Computed values

According to PBEsol, Ni at the Σ5 (210)[001] symmetric tilt grain boundary in fcc Al (1.12 solute atoms per nm²) (remark: the same calculation in r2SCAN missed its lab check) has an energy change on moving the solute from its most stable bulk Al site to the most stable segregation site (negative if bound) of -1.00 eV.

According to r2SCAN, interstitial O near the interface of amorphous Al2O3 on β-Ga2O3(-201) (3.1 Å into the amorphous Al2O3 from interface 1, bonded to 2 Al + 1 O at charge +2, bonded to 3 Al at charge -2) (remark: one site in one model; its depth differs with its charge; the same calculation in HSE06 missed its lab check) has an effective Hubbard correlation energy U of the defect at charge +1 of 1.15 eV, an effective Hubbard correlation energy U of the defect at charge 0 of 0.88 eV and an effective Hubbard correlation energy U of the defect at charge -1 of -0.36 eV.

According to HSE06 ΔSCF on r²SCAN geometries, a Be atom occupying a Ga lattice site adjacent to an As atom occupying a N lattice site in wurtzite GaN (charge +1, atom: As with 1 Be at 2.21 Å, 1 N at 2.22 Å and 3 Ga at 2.30 to 2.50 Å, part of the defect) (remark: such values missed their lab check) has an As 3d core-level shift with respect to As_Ga in the +2 charge state of -3.44 eV.

According to DD-RSH-CAM, a La atom occupying an Al lattice site in sapphire (Al₂O₃) (remark: this charge state isn't settled) has a nearest-neighbor La-O distance (charge state +4) of 2.17 Å and an off-center distance of the La dopant, charge state +4 of 0.66 Å.

At the ωB97X-D3(BJ) level, the gas-phase protolysis SiCl(CH3)3 + CH3C(O)OH → SiCl(CH3)2(OC(CH3)(O)) + CH4 shows a length of the newly formed Si–O bond in the first product of 1.69 Å, a MBO(Si–O) for the new bond in the first product of 1.06, a q_Si (Hirshfeld, product 1) of 0.44 e, a r_H–C (new bond in product 2) of 1.10 Å and a Mayer's bond order for the new hydrogen-carbon bond in the second-listed product of 1.00.

According to PBEsol, the band of the torsion of OH bonded to Si (one mode per cell) at the reacting site before the step O-MoCl4* + SiH4 → O-MoHCl3* + SiH3Cl (earlier: MoCl5 binds at O-H and loses Cl as HCl) on Q³ α-cristobalite SiO₂(101) surface (4.9 SiOH nm⁻²) (1.6 nm² per periodic cell) (remark: not checked against measurements) has an IR band intensity per simulation cell (electric field along the surface normal) of 7.2 km/mol.

At the r²SCAN+rVV10 level, a gain peak (mostly the symmetric C-H stretch of CH3 bonded to C) in the infrared difference spectrum (after less before, reacting groups only, field normal to the surface, 20 cm-1 line width) of the step N-H* + Hf(NEtMe)4 → N-Hf(NEtMe)3* + HNEtMe on Si(100)-(2×1):H,NH₂ (one of each per dimer, NH₂ at the same end of every dimer in a row) (1.2 nm² per periodic cell) (remark: the product may have lower forms) shows a harmonic wavenumber of 3011 cm⁻¹.

At the r²SCAN on r²SCAN+rVV10 geometries level, an In atom (bonded to 3 Cl, and to 3 Cu of the surface) of intact adsorbed InCl3 on clean Cu(111) surface (at a coverage of 1.14/nm²) (remark: at best metastable, as a reacted form is lower) shows a ground-state partial charge on In from Bader analysis of 1.17 e, a QTAIM charge of In in the presence of the core hole, including the hole's charge of 1.28 e and a number of electrons gained by the adsorbate on core-hole formation from Bader analysis, which overestimates the charge transfer of 0.89.

According to RPBE//rev-vdW-DF2, atomic H adsorbed on Si-terminated tetragonal WSi2(112) precovered with 9.6 N per nm² (1.24 nm² cell) (remark: the same calculation in rev-vdW-DF2 missed its lab check on clean surfaces; the surface itself rearranges; the layer has a lower arrangement that the search missed; may include a further rebuilding of the surface) has a ΔE_form, H₂(g) reference of -1.22 eV and a weakening of adsorption relative to the clean surface (positive if weaker) of -0.70 eV.

At the r2SCAN level, an In atom (bonded to 6 O at 2.05 to 2.62 Å) in amorphous InZnO_x (In/Zn = 5/1) (defect-free, melt-quenched sample 4) (remark: such values missed their lab check, which had only other elements; a learned potential made the glass) shows a QCC C_Q for In-115 of 288 MHz and an electric field gradient asymmetry parameter of 0.84.

According to RPBE on r²SCAN geometries, Mg diffusion via vacancies in AuAl₂ (#225) (at an Al lattice site with a paired Al vacancy, rich limits bounded by the pure elements or by spontaneously forming vacancies, no competing compounds included) (remark: the same calculation in r2SCAN missed its lab check; diffusion in real samples may be far faster) has an Ea for diffusion, equilibrium cv, Au-rich of 1.74 eV and an Ea for diffusion, equilibrium cv, Al-rich of 2.37 eV.

At the r²SCAN+rVV10//rev-vdW-DF2 level, the dissociation of adsorbed SiH₄ to adsorbed SiH₃ and H on Mo(110) with 2.3 preadsorbed acetylacetonate ligands per nm² (1.75 nm² cell, acac: acetylacetonate) (remark: the same calculation in rev-vdW-DF2 missed its lab check on clean surfaces' barriers; an adsorbed state may be short-lived; it may split as it lands; the layer has a lower arrangement that the search missed; no saddle, as the path falls straight to the products) shows an energy barrier of the proposed pathway from the adsorbed reactant of 0.09 eV.

At the harmonic transition-state theory on optB88-vdW//rev-vdW-DF2 level, the surface step Mo(PF₃)₆* → Mo(PF₃)₅* + PF₃* on Si-terminated tetragonal MoSi₂(112) with a preadsorbed N(CH₃)₂ coverage of 1.2 nm⁻² (slab cell with a surface area of 1.65 nm²) (remark: the same calculation in rev-vdW-DF2 missed its lab check on clean surfaces' barriers; may be too fast, as any rise to the separated fragments isn't counted) shows a base-10 logarithm of the forward reaction rate constant in s⁻¹ at 200 °C of 0.7, a base-10 logarithm of the forward reaction rate constant in s⁻¹ at 300 °C of 2.9, a base-10 logarithm of the forward reaction rate constant in s⁻¹ at 400 °C of 4.4 and a log10(sr) at 300 °C, with sr the reactive sticking coefficient without blocking by the layer of -7.7.

At the r²SCAN+rVV10//rev-vdW-DF2 level, RuCl₄(ads) → RuCl₃(ads) + Cl(ads) on Ru(0001) at a NH precoverage of 7.9 nm⁻² (slab cell with a surface area of 1.02 nm²) (remark: the same calculation in rev-vdW-DF2 missed its lab check on clean surfaces' barriers; no saddle, and the path may rise further; may be bound too weakly, as this method favours another spin) shows an energy barrier of the proposed pathway from the adsorbed reactant of 0.20 eV and a maximum energy along the proposed reaction path, relative to the gas-phase reactant of -5.22 eV.

According to RPBE on rescaled rev-vdW-DF2 geometries, inward diffusion of H at the ferromagnetic Ni(111) surface (7 H adatoms per cell (14.7 per nm²), the least tightly bound one going from its lowest-energy adsorbed state to its lowest-energy absorbed state up to 2.15 Å deep, the rest staying on the surface) (remark: not checked against measurements; the saddle leads to a state with another adatom moved) has an overall activation energy (no ZPE) of 0.63 eV.

At the r2SCAN level, an O atom (bonded to 1 Ga and 2 Zn at 1.78 to 1.92 Å) in amorphous GaZnO_x (Ga/Zn = 1/1) (defect-free, melt-quenched sample 4) (remark: such values missed their lab check; a learned potential made the glass; the sign means little, as η is near 1) shows a nuclear quadrupole coupling constant C_Q of ¹⁷O of 3.80 MHz and an electric field gradient asymmetry parameter of 0.95.